compound & system & method & remark & result \\
\hline
a-InGaO (In:Ga = 1:2) & O atom (bonded to 3 In and 2 Ga; to 2 In and 2 Ga without the defect; 3.90 Å from the defect) at an O vacancy (charge +2; the missing O was bonded to 1 In and 2 Ga; nearest metals Ga at 2.1 Å, Ga at 2.2 Å, In at 2.9 Å, In at 3.3 Å and Ga at 3.4 Å) & HSE06 on r2SCAN geometries & such values missed their lab check; a learned potential made the glass & quadrupole coupling C_Q of ¹⁷O 2.05 MHz \\
amorphous In-Ga-Zn oxide (In:Ga:Zn = 1:4:1) & O atom (bonded to 2 Ga and 2 Zn; 2.92 Å from the defect) at an O vacancy holding two H (charge +2; as one H on metal and a hydroxyl; the missing O was bonded to 3 Ga and 1 Zn; nearest metals Ga at 1.8 Å, Ga at 2.0 Å, Ga at 2.4 Å, Zn at 2.7 Å and Ga at 3.5 Å) & LAK on r2SCAN geometries & such values missed their lab check; a learned potential made the glass & quadrupole coupling C_Q of ¹⁷O 2.85 MHz \\
amorphous In-Ga oxide (In:Ga = 2:1) & O atom (bonded to 3 In and 1 Ga at 1.84 to 2.34 Å), defect-free, quenched sample 5 & r2SCAN meta-GGA & such values missed their lab check; a learned potential made the glass & quadrupole coupling C_Q of ¹⁷O 2.39 MHz; field-gradient asymmetry η 0.84 \\
amorphous 3:2:1 indium-gallium-zinc oxide & O atom (bonded to 2 In and 1 Ga; 3.97 Å from the defect) at interstitial H (charge -1; as H on metal; nearest metals In at 1.9 Å, In at 1.9 Å, Zn at 2.3 Å, In at 2.7 Å and Ga at 3.3 Å) & HSE06 on r2SCAN geometries & such values missed their lab check; a learned potential made the glass; usually not the lowest form at this charge & quadrupole coupling C_Q of ¹⁷O 6.26 MHz \\
amorphous In-Ga-Zn oxide (In:Ga:Zn = 1:3:6) & O atom (bonded to 1 In, 1 Ga and 2 Zn at 1.90 to 2.28 Å), defect-free, quenched sample 5 & r2SCAN meta-GGA & such values missed their lab check; a learned potential made the glass & quadrupole coupling C_Q of ¹⁷O -2.02 MHz; field-gradient asymmetry η 0.68 \\
a-GaZnO (Ga:Zn = 5:1) & O atom (bonded to 3 Ga; 2.93 Å from the defect) at an O vacancy with one H 2.1 Å away (charge -1; as H on metal; the missing O was bonded to 3 Ga; the metals nearest to the vacant site are Ga at 1.5 Å, Ga at 1.6 Å, Ga at 2.1 Å, Ga at 3.2 Å and Zn at 3.3 Å) & HSE06 on r2SCAN geometries & such values missed their lab check; a learned potential made the glass; metals trap two of the electrons & quadrupole coupling C_Q of ¹⁷O 6.44 MHz \\
amorphous In-Ga-Zn oxide (In:Ga:Zn = 1:1:2) & O atom (bonded to 4 Zn; 2.88 Å from the defect) at interstitial H (charge -1; as a hydroxyl; nearest metals Zn at 2.4 Å, Zn at 2.5 Å, Zn at 2.6 Å, Zn at 2.7 Å and In at 2.8 Å) & LAK on r2SCAN geometries & such values missed their lab check; a learned potential made the glass; it may ionize in a larger cell; metals trap two of the electrons, and in HSE06 such forms are almost never as stable as charge +1 & quadrupole coupling C_Q of ¹⁷O 1.19 MHz \\
amorphous 5:1:6 indium-gallium-zinc oxide & O atom (neighbours Zn at 1.90 Å (which has 3 O), Zn at 1.95 Å (4 O), Zn at 1.98 Å (4 O), Zn at 2.09 Å (4 O); 2.61 Å from the defect) at an O vacancy (charge +2; the missing O was bonded to 2 In and 2 Zn; nearest metals Zn at 2.1 Å, In at 2.2 Å, In at 2.6 Å, Zn at 2.8 Å and Zn at 3.1 Å) & r2SCAN meta-GGA & such values missed their lab check; a learned potential made the glass & quadrupole coupling C_Q of ¹⁷O -2.14 MHz; field-gradient asymmetry η 0.05 \\
a-GaZnO (Ga:Zn = 2:1) & O atom (bonded to 3 Ga at 1.85 to 1.92 Å), sample 7, generated by quenching, no defect introduced & r2SCAN meta-GGA & such values missed their lab check; a learned potential made the glass & quadrupole coupling C_Q of ¹⁷O 6.59 MHz; field-gradient asymmetry η 0.26 \\
a-InZnO (In:Zn = 5:1) & O atom (bonded to 2 In and 2 Zn at 1.93 to 2.16 Å), sample 7, generated by quenching, no defect introduced & HSE06 on r2SCAN geometries & such values missed their lab check; a learned potential made the glass & quadrupole coupling C_Q of ¹⁷O 1.20 MHz \\
a-GaZnO (Ga:Zn = 1:2) & O atom (neighbours Ga at 1.81 Å (which has 3 O), Ga at 1.85 Å (4 O), Zn at 1.92 Å (3 O); 2.54 Å from the defect) at an O vacancy (charge 0; the missing O was bonded to 3 Ga and 1 Zn; nearest metals Ga at 1.6 Å, Ga at 1.7 Å, Ga at 2.1 Å, Zn at 2.4 Å and Ga at 3.1 Å) & LAK on r2SCAN geometries & such values missed their lab check; a learned potential made the glass & quadrupole coupling C_Q of ¹⁷O 5.61 MHz; field-gradient asymmetry η 0.24 \\
a-InZnO (In:Zn = 1:5) & O atom (bonded to 4 Zn; 3.85 Å from the defect) at interstitial H (charge -1; as a hydroxyl; nearest metals Zn at 2.3 Å, Zn at 2.3 Å, Zn at 2.5 Å, Zn at 2.5 Å and In at 2.6 Å) & r2SCAN meta-GGA & such values missed their lab check; a learned potential made the glass; it may ionize in a larger cell; metals trap two of the electrons, and in HSE06 such forms are almost never as stable as charge +1 & quadrupole coupling C_Q of ¹⁷O 4.29 MHz; field-gradient asymmetry η 0.35 \\